Computed values

| compound | space group | method | remark | result |
|---|---|---|---|---|
| Cs3MnI5 | I4/mcm, no. 140 | r2SCAN+U | the magnetic order is undecided | max. atomic moment 4.51 μB; μ_0M_s 0.13 T; energy of the lowest non-ferromagnetic order relative to the ferromagnetic state 0.0 meV per magnetic atom |
| K3InAs2 | Ibam | r2SCAN+rVV10 | - | E_form -0.6 eV atom⁻¹ |
| Na2ZnSiS4 | Pc, no. 7 | r2SCAN+rVV10 | - | atomic volume 21 A^3/atom |
| MgCo(TeO3)2 | Pmc21 | r2SCAN+U | - | E_form -1.6 eV atom⁻¹ |